Calculated properties

1. Au6Sn5 (C2/c), +1.5% biaxial strain in the (001) plane, other dimensions held: HSE DOS within ~0.4 eV of EF 0.342 states/eV per atom, E(ε) − E(0) 5.107 meV atom⁻¹, mean in-plane stress σ∥ (positive = tensile) 2.321 GPa
2. monoclinic barium bismuthate (C2/m), +1.5% biaxial strain in the (001) plane: r²SCAN a 10.81 Å, unit cell dimension b 6.249 Å, unit cell dimension c 6.192 Å, mass per unit volume 7.752 g/cc, average nearest-neighbor distance 2.268 Å, minimum distance from Ba to its nearest neighbors 2.690 Å [measured: BaBiO3 (perovskite, C2/m): a = 4.354 Å (pseudo-cubic cell parameter of monoclinic crystal, powder x-ray diffraction, on the paper's own axes); unstrained BaBiO3 (orthorhombic): density = 7.88 g/cm³]
3. PbH3Cl (Cmc21): r2SCAN+D3(BJ) E_form 0.03 eV atom⁻¹
4. KBi2NbO6 (R3): r²SCAN volume per atom 15.9 A^3/atom
5. Ca3ScAu4 (P4/mmm), -3% biaxial strain in the (001) plane: vdW-DF-cx DOS within ~0.2 eV of EF 0.697 states/eV per atom
6. triclinic Na2CuAsO4 (P1): GGA-PBEsol volume per atom 13.6 A^3/atom
7. Si6H18F2N2Pd (C2/m): r2SCAN+rVV10+SOC volume per atom 11.4 A^3/atom
8. Co3Cu3Bi2 (Amm2): PET-OMat-S (machine-learned potential) E_form 0.33 eV atom⁻¹
9. tetragonal Ag2InSbSe4 (I-4m2): GGA-PBEsol DOS within ~0.2 eV of EF 0.270 states/eV per atom
10. trigonal SrNi2O6 (P-31m), on the lattice of SrPt2O6: GGA-PBEsol elastic stiffness c13 22.86 GPa, elastic stiffness c33 58.45 GPa, elastic stiffness c44 25.39 GPa, maximum site-projected spin moment 0.345 μB, Hill-averaged Poisson ratio 0.226, longitudinal wave velocity of the polycrystalline aggregate 4.696 km s⁻¹
11. cubic ZnN (F-43m): GGA-PBEsol DOS within ~0.2 eV of EF 0.754 states/eV per atom, avg. Fermi velocity vF 4.648 10⁵ m/s
12. monoclinic SnGeO4 (Cm): r²SCAN volume per atom 12.4 A^3/atom